Computed values

When Ta substituting for Al at the Σ5 (310)[001] symmetric tilt grain boundary in CsCl-type RuAl (substituting for Al 2.5 Å from the boundary plane, one solute atom per 0.84 nm²) is calculated with DFT-r2SCAN (remark: not checked against measurements), the segregation energy from a substitutional site in bulk RuAl (negative if bound) is 0.88 eV.